Q: What does AM05 give for Mn$_{2}$CoIn (F$\bar{4}$3m, No. 216) (remark: doubtful)?
A: The D(E) averaged from about 0.4 eV below to about 0.4 eV above E$_{F}$ is 0.768 states/eV per atom, the spin polarization ratio near the Fermi energy is 17.44 % and the maximum local spin moment is 3.060 Bohr magnetons.